Calculated properties

1. SiMe2(NMe2)2 adsorbed on α-quartz SiO2(0001) with 9.7 geminal silanols per nm², coverage 0.70 per nm², intact: rev-vdW-DF2//r2SCAN+rVV10 (remark: the same calculation in r2SCAN+rVV10 missed its lab check) ΔE_ads (negative means binding) -0.73 eV